DFT results

V-Pd compound VPd (P4/nmm, tetragonal), (001) facet, 5.9 Å film by r2SCAN+D3(BJ)+SOC -> work function Φ 4.83 eV